DFT results

K4CuSb3 (space group I212121) by hybrid DFT (HSE06) → theoretical bandgap energy 0.8 eV
LiCa2RhH5 (space group P4/mmm) by DFT (r2SCAN) → theoretical bandgap energy 0.0 eV
Sc4Si3 (space group P-31m) by DFT (r2SCAN) → theoretical bandgap energy 0.0 eV
Bi2MnFeO6 (space group P1) by DFT (r2SCAN) → theoretical bandgap energy 0.3 eV
Sr2Bi2O7 (space group Imma) by G0W0 with spin-orbit coupling → theoretical bandgap energy 1.9 eV
ThPtSn (space group F-43m) by DFT (r2SCAN) → theoretical bandgap energy 0.9 eV
Sc4C3 (space group I-43d) by LAK → theoretical bandgap energy 0.7 eV
MnNiAl (space group I4mm) by DFT (r2SCAN) → theoretical bandgap energy 0.0 eV
Rb2(NH2)Cl (space group Pmn21) by r²SCAN+rVV10 → theoretical bandgap energy 3.1 eV
Hg5W18O54 (space group Cm) by hybrid DFT (HSE06) → theoretical bandgap energy 0.8 eV
Ni3NbO6 (space group Pna21) by r²SCAN+U → theoretical bandgap energy 0.8 eV
Sn2GeAs4 (space group P63/mmc) by r²SCAN+rVV10 → theoretical bandgap energy 0.0 eV
Mn3MoN4 (space group P-43m) by DFT (r2SCAN) → theoretical bandgap energy 0.6 eV
ZnPdScF7 (space group P-1) by DFT (r2SCAN) → theoretical bandgap energy 1.7 eV
Cr2VO5 (space group P2/c) by r²SCAN+U → theoretical bandgap energy 0.9 eV
Mn2FeF6 (space group P42/mnm) by DFT (r2SCAN) → theoretical bandgap energy 1.2 eV